Computed values

formula, symmetry, functional, result
VLiNaBr6, C2, r2SCAN+U+rVV10 shifted to the HSE06 gap, refractive index n (λ → ∞) 2.25; electronic part of the relative permittivity (εel) 5.05; index of refraction n for 589 nm light 2.40; optical anisotropy Δn in the long-wavelength limit 0.077; Δn at 589 nm 0.170; absorption threshold for vertical transitions at α = 1 μm⁻¹ 1.63 eV
IrCuS2, P21/m, r2SCAN shifted to the HSE06 gap, refractive index n (λ → ∞) 3.13; electronic part of the relative permittivity (εel) 9.81; index of refraction n for 589 nm light 3.79; optical anisotropy Δn in the long-wavelength limit 0.117; Δn at 589 nm 0.249; absorption threshold for vertical transitions at α = 1 μm⁻¹ 2.17 eV
Ga2MnSe3S, P1, r2SCAN shifted to the HSE06 gap, refractive index n (λ → ∞) 2.46; electronic part of the relative permittivity (εel) 6.05; index of refraction n for 589 nm light 2.62; optical anisotropy Δn in the long-wavelength limit 0.027; Δn at 589 nm 0.032; Abbe coefficient 11
BiInGeO5, C2/c, r2SCAN shifted to the HSE06 gap+SOC, refractive index n (λ → ∞) 2.13; electronic part of the relative permittivity (εel) 4.54; index of refraction n for 589 nm light 2.21; optical anisotropy Δn in the long-wavelength limit 0.049; Δn at 589 nm 0.047; Abbe coefficient 18
Pb2B2O5, P1, r2SCAN shifted to the HSE06 gap, refractive index n (λ → ∞) 2.04; electronic part of the relative permittivity (εel) 4.14; index of refraction n for 589 nm light 2.10; optical anisotropy Δn in the long-wavelength limit 0.050; Δn at 589 nm 0.055; Abbe coefficient 23
HgCs2Cl4, Pnma, r2SCAN+rVV10 shifted to the HSE06 gap, refractive index n (λ → ∞) 1.72; electronic part of the relative permittivity (εel) 2.96; index of refraction n for 589 nm light 1.75; optical anisotropy Δn in the long-wavelength limit 0.047; Δn at 589 nm 0.051; Abbe coefficient 29
V2RuBaO8, P-3, r2SCAN shifted to the HSE06 gap, refractive index n (λ → ∞) 2.25; electronic part of the relative permittivity (εel) 5.06; optical anisotropy Δn in the long-wavelength limit 0.189; Δn at 589 nm 1.600; absorption threshold for vertical transitions at α = 1 μm⁻¹ 1.92 eV; theoretical onset–gap separation (E_onset − E_gap) 0.10 eV
Rb2LiGaCl6, P-3m1, r2SCAN+rVV10 shifted to the HSE06 gap, refractive index n (λ → ∞) 1.72; electronic part of the relative permittivity (εel) 2.95; index of refraction n for 589 nm light 1.74; optical anisotropy Δn in the long-wavelength limit 0.000; Δn at 589 nm 0.001; Abbe coefficient 44